First-principles data

crystal; method; RA product [fΩ m²]
Σ19(116) GB of Mo decorated with O in interstice 2; LDA (SIESTA, on a learned potential's structure, single-ζ); 0.8763
intergranular boundary parallel to (10-15) in Ru; LDA (CP2K, on a learned potential's structure); 0.6958
a Σ5(210) grain boundary in Cu; LDA (SIESTA, unrelaxed, minimal basis); 0.1565
Σ9(221) grain boundary in Cu with substitutional O at the loose site and a vacancy at the tight site; LDA (SIESTA, on a learned potential's structure, single-ζ); 1.001